DFT results

O₁₀RuTi₄ in P4₂/mnm, No. 136 by DFT-HSE06 => calculated band gap 2.19 eV